Computed values

bare Si(100), with buckled dimers (p(2×2)), one impact of a neutral 50 eV Ne atom, incident along the normal, on a line that passes 1.79 Å from Si at the top and 0.84 Å from Si 1.4 Å below the top, slab at 0 K / r2SCAN molecular dynamics (remark: one trajectory, not a mean) / end-of-run kinetic energy of the non-escaping atoms at t = 545 fs 8.77 eV / net potential energy gained by the end of the 545 fs simulation 20.46 eV / E_diss (damping into the surrounding solid, end of the 545 fs run) 20.37 eV
bare Mo(110), one impact of a neutral 25 eV Ne atom, incident along the normal, on a line that passes 0.87 Å from Mo at the top and 0.84 Å from Mo 2.1 Å below the top, slab at 0 K / r2SCAN molecular dynamics (remark: one trajectory, not a mean) / end-of-run kinetic energy of the non-escaping atoms at t = 299 fs 2.82 eV / net potential energy gained by the end of the 299 fs simulation 4.77 eV / E_diss (damping into the surrounding solid, end of the 299 fs run) 3.21 eV